DFT results

Crystal; System; Theory; Effective coordination number (ECN) of Tm; Mean bond distance of Tm to its bonded neighbours [angstrom]; Effective coordination number (ECN) of Hf; Mean bond distance of Hf to its bonded neighbours [angstrom]; Effective coordination number (ECN) of Zr; Mean bond distance of Zr to its bonded neighbours [angstrom]
thulium-doped Hf0.5Zr0.5O2 in the polar Pca2_1 phase, Tm on 12.5% of cation sites with compensating V_O on 3.12% of O sites; stress-free, Hf14Zr14Tm4O62 SQS supercell, one configuration; r2SCAN+rVV10; 6.7; 2.269; 6.5; 2.121; 6.6; 2.142